A freestanding 3.08-nm-thick (100)-oriented thin film of iridium (Ir) (Fm-3m, No. 225) (16 atomic layers thick, [001] transport direction, T = 300 K) was studied in PBEsol + non-self-consistent spin-orbit coupling on rescaled r²SCAN geometries (remark: not checked against measurements), where its Sharvin conductance per unit width with E_F shifted by -0.2 eV equals 61.4 G₀/nm, its Sharvin conductance per unit width with E_F shifted by -0.1 eV equals 61.8 G₀/nm, its Sharvin conductance per unit width with E_F shifted by +0.1 eV equals 62.3 G₀/nm and its Sharvin conductance per unit width with E_F shifted by +0.2 eV equals 63.3 G₀/nm.
Within RPBE on rescaled r²SCAN geometries, a freestanding 1.1-nm-thick (100)-oriented thin film of molybdenum (Mo) (Im-3m, No. 229) (7 atomic layers thick, [001] transport direction, T = 300 K) (remark: not checked against measurements; functionals differ widely on its moments) is found to have a Sharvin conductance per unit width with E_F shifted by -0.2 eV of 10.5 G₀/nm, a Sharvin conductance per unit width with E_F shifted by -0.1 eV of 13.0 G₀/nm, a Sharvin conductance per unit width with E_F shifted by +0.1 eV of 14.5 G₀/nm and a Sharvin conductance per unit width with E_F shifted by +0.2 eV of 14.3 G₀/nm.